First-principles data

PET-OMat-S (machine-learned potential) run on Al2BP2As (I-4m2), +2% uniaxial strain along [100], other dimensions held finished: strain-induced change in total energy = 3.751 meV/atom, uniaxial normal stress (compression negative) = 3.207 GPa
r2SCAN run on tetragonal Ga₂LiRbS₄ (I4̄), +3% biaxial strain parallel to (100), zero out-of-plane strain finished: strain-induced change in total energy = 9.567 meV/atom, half-trace of the in-plane stress tensor (compression negative) = 2.014 GPa
mBEEF run on rhombohedral GaBAs₂ (R3m), +1% biaxial strain parallel to (101̄0), zero out-of-plane strain finished: strain-induced change in total energy = 4.377 meV/atom, half-trace of the in-plane stress tensor (compression negative) = 2.439 GPa
SevenNet-0 (machine-learned potential) run on orthorhombic diboron trisulfide (Cmc2₁), uniaxially strained by +1% along [100] finished: strain-induced change in total energy = 0.462 meV/atom, uniaxial normal stress (compression negative) = 0.978 GPa
PBEsol run on BaSrAg2P2 (P-3m1), -2.4% biaxial strain in the (0001) plane finished: strain-induced change in total energy = 13.23 meV/atom, half-trace of the in-plane stress tensor (compression negative) = -3.525 GPa
PBEsol run on monoclinic Y₂C₃N₆ (C2/m), ε_biax = +2.4% in the (001) plane finished: strain-induced change in total energy = 7.180 meV/atom, half-trace of the in-plane stress tensor (compression negative) = 3.687 GPa
LDA run on Zn2SeTe (P-4m2), +1.5% uniaxial strain along [001], other dimensions held finished: strain-induced change in total energy = 1.038 meV/atom, uniaxial normal stress (compression negative) = 1.266 GPa
r2SCAN run on MgS2 (Pa-3), +2% biaxial strain in the (001) plane finished: strain-induced change in total energy = 6.067 meV/atom, half-trace of the in-plane stress tensor (compression negative) = 2.545 GPa
PET-OMat-S (machine-learned potential) run on tetragonal Pt₂Mo₂Ti₃Hf (I4mm), ε_biax = +2.4% in the (110) plane finished: strain-induced change in total energy = 12.20 meV/atom, half-trace of the in-plane stress tensor (compression negative) = 5.069 GPa
SevenNet-l3i5 (machine-learned potential) run on monoclinic Hg₄Mg₂Se₅S (Cm), ε_biax = +0.75% in the (100) plane finished: strain-induced change in total energy = 0.600 meV/atom, half-trace of the in-plane stress tensor (compression negative) = 0.441 GPa
PBEsol run on tetragonal niobium arsenide (I4₁md), [100]–[001] shear strain: +5.4% finished: strain-induced change in total energy = 13.66 meV/atom, stress in shear = 5.092 GPa
PBEsol run on spinel zinc gallate (Fd3̄m), uniaxially strained by -1.5% along [110] finished: strain-induced change in total energy = 1.676 meV/atom, uniaxial normal stress (compression negative) = -3.448 GPa
r2SCAN run on trigonal Cd₂Pb₄Se₅Te (P3̄m1), ε_biax = +0.75% in the (0001) plane finished: strain-induced change in total energy = 0.798 meV/atom, half-trace of the in-plane stress tensor (compression negative) = 0.603 GPa
PBEsol run on Zn3Se2Te (Imm2), +3% biaxial strain in the (001) plane finished: strain-induced change in total energy = 9.351 meV/atom, half-trace of the in-plane stress tensor (compression negative) = 2.013 GPa
PET-MAD-S 1.6 (machine-learned potential) run on orthorhombic Al₂NP (Pmn2₁), ε_biax = -1% in the (001) plane finished: strain-induced change in total energy = 2.746 meV/atom, half-trace of the in-plane stress tensor (compression negative) = -3.044 GPa
HSE06 run on cubic InIrFeHf (F4̄3m), ε_biax = +2.4% in the (110) plane finished: strain-induced change in total energy = 22.23 meV/atom, half-trace of the in-plane stress tensor (compression negative) = 8.833 GPa